Simulation summary

r2SCAN+rVV10 run on amorphous HfO2 with 6.7 OH per nm², reaction RuCp2 → Ru(C5H5)* + C5H5* (RuCp2 = bis(cyclopentadienyl)ruthenium), 1.19 nm² cell (remark: one patch of a glass that a learned potential made) finished: final-state (FS) bond length of the new Ru–O bond = 2.05 Å, final-state (FS) bond length of the new C–Hf bond = 2.71 Å
r2SCAN+rVV10 run on silanol-terminated SiO2(101) in the α-cristobalite structure, αOH = 4.9 OH/nm² (single silanols only), reaction O-H* + Ru(EtCp)(dmpd) → O-Ru(dmpd)* + EtCpH (first ligand exchange; dmpd = 2,4-dimethylpentadienyl), surface supercell of 1.63 nm² finished: formed Ru-O bond length in the final state (FS) = 1.97 Å
r2SCAN+rVV10 run on OH- and NH-terminated β-Si3N4(0001) (6.0 OH/nm², 6.0 NH/nm²), reaction Ru(tmm)(CO)3 → Ru(tmm)(CO)2* + CO (Ru(tmm)(CO)3 = tricarbonyl(trimethylenemethane)ruthenium), supercell area of 1.50 nm² (remark: the slab has a lower form) finished: final-state (FS) bond length of the new Ru–O bond = 2.23 Å